Calculated properties

According to r2SCAN+rVV10, a wurtzite-phase Ga₀.₆₇Sc₀.₃₃N(0001) film with top and bottom CoAl(110) electrodes shorted together (film of 8 cation planes, ordered alloy, rarer cation arranged in zigzag chains, CoAl in the CsCl structure strained in-plane to the film, abrupt interfaces and a single domain, plane 1 at the interface P points away from) (remark: not checked against measurements; the electrode is strained by up to 6.6%) has a cation ⟨q_Bader⟩ in cation layer 7 of 1.69 e and a cation ⟨q_Bader⟩ in cation layer 8 of 1.41 e.
According to r2SCAN+rVV10, a shorted capacitor of tetragonal (P4mm) PbZr0.5Ti0.5O3 (001) between Ir(001) electrodes (16 cation planes thick, ending in (Zr,Ti)O2 below and PbO above, ordered alloy, fcc Ir strained to fit the film, abrupt single-domain model, polarized toward the top interface, planes counted from the interface that the polarization points away from) (remark: not checked against measurements) has a cation ⟨q_Bader⟩ in cation layer 7 of 2.45 e, a cation ⟨q_Bader⟩ in cation layer 8 of 1.40 e, a cation ⟨q_Bader⟩ in cation layer 9 of 2.45 e, a cation ⟨q_Bader⟩ in cation layer 10 of 1.40 e, a cation ⟨q_Bader⟩ in cation layer 11 of 2.45 e and a cation ⟨q_Bader⟩ in cation layer 12 of 1.40 e.
At the r2SCAN+rVV10 level, a Pca2_1 HfO₂(001) ferroelectric capacitor with NiSi₂(110) top and bottom electrodes in short circuit (8 cation planes thick, fluorite-type NiSi2 strained to fit the film, abrupt single-domain model, polarization counted from cubic fluorite, polarized from bottom to top, with one O moved from the film's outermost layer into the electrode at the bottom interface, one per 79 Å², neutral cell, planes counted from the interface that the polarization points away from) (remark: not checked against measurements) shows a cation ⟨q_Bader⟩ in cation layer 7 of 2.64 e and a cation ⟨q_Bader⟩ in cation layer 8 of 2.43 e.
At the r2SCAN+rVV10 level, a shorted FeCAP made of (001)-oriented Pca21 Hf₀.₅Zr₀.₅O₂ and Ru(0001) electrodes (8 cation planes thick, ordered alloy, hcp Ru strained to fit the film, abrupt single-domain model, polarization counted from cubic fluorite, polarized from bottom to top, with one O moved from the film's outermost layer into the electrode at the top interface, one per 79 Å², neutral cell, planes counted from the interface that the polarization points away from) (remark: not checked against measurements; the electrode is strained by up to 5.9%) shows a cation ⟨q_Bader⟩ in cation layer 7 of 2.67 e and a cation ⟨q_Bader⟩ in cation layer 8 of 2.35 e.
According to r2SCAN+rVV10, a shorted capacitor of wurtzite Ga0.67Sc0.33N (0001) between Al-ended NiAl(001) electrodes (8 cation planes thick, ordered alloy with zigzag chains of the rarer cation, CsCl-type NiAl strained to fit the film, abrupt single-domain model, planes counted from the interface that the polarization points away from) (remark: not checked against measurements) has a cation ⟨q_Bader⟩ in cation layer 7 of 1.69 e and a cation ⟨q_Bader⟩ in cation layer 8 of 1.21 e.
At the r2SCAN+rVV10 level, a shorted capacitor of wurtzite Al0.75Sc0.25N (0001) between V(110) electrodes (8 cation planes thick, ordered alloy with zigzag chains of the rarer cation, bcc V strained to fit the film, single domain, planes counted from the interface that the polarization points away from) (remark: not checked against measurements; the electrode is strained by up to 5.3%; an interface reacted) shows a cation ⟨q_Bader⟩ in cation layer 7 of 2.12 e and a cation ⟨q_Bader⟩ in cation layer 8 of 1.41 e.
At the r2SCAN+rVV10 level, a shorted capacitor of wurtzite Al0.67Sc0.33N (0001) on Mo(110) and under Ru(0001) (8 cation planes thick, ordered alloy with zigzag chains of the rarer cation, bcc Mo and hcp Ru strained to fit the film, abrupt single-domain model, polarized toward the top interface, planes counted from the interface that the polarization points away from) (remark: not checked against measurements) shows a cation ⟨q_Bader⟩ in cation layer 7 of 2.22 e and a cation ⟨q_Bader⟩ in cation layer 8 of 2.10 e.
At the r2SCAN+rVV10 level, a shorted FeCAP made of (001)-oriented Pca21 Hf₀.₅Zr₀.₅O₂ and Mo(110) electrodes (8 cation planes thick, ordered alloy, bcc Mo strained to fit the film, abrupt single-domain model, polarization counted from cubic fluorite, polarized from bottom to top, one added H atom between cation planes 3 and 4 from the bottom, one per 79 Å², neutral cell, planes counted from the interface the polarization points away from) (remark: not checked against measurements) shows a cation ⟨q_Bader⟩ in cation layer 7 of 2.66 e and a cation ⟨q_Bader⟩ in cation layer 8 of 2.25 e.
According to r2SCAN+rVV10, a shorted capacitor of wurtzite Al0.67Sc0.33N (0001) between Ti-ended TiN(111) electrodes (8 cation planes thick, ordered alloy with zigzag chains of the rarer cation, rock-salt TiN strained to fit the film, abrupt single-domain model, with 1 N removed and 1 O added for each outermost cation at its top interface, polarized away from the top interface, planes counted from the interface that the polarization points away from) (remark: not checked against measurements; the electrode is strained by up to 5.6%) has a cation ⟨q_Bader⟩ in cation layer 7 of 2.22 e and a cation ⟨q_Bader⟩ in cation layer 8 of 1.75 e.
At the r2SCAN+rVV10 level, a wurtzite-phase AlN(0001) film with top and bottom MoSi₂(110) electrodes shorted together (8 cation planes thick, tetragonal MoSi2 strained to fit the film, abrupt single-domain model, polarized from bottom to top, with one N vacancy in the outermost layer at the bottom interface, one per 75 Å², neutral cell, planes counted from the interface that the polarization points away from) (remark: not checked against measurements; an electrode reconstructed) shows a cation ⟨q_Bader⟩ in cation layer 7 of 2.40 e and a cation ⟨q_Bader⟩ in cation layer 8 of 2.25 e.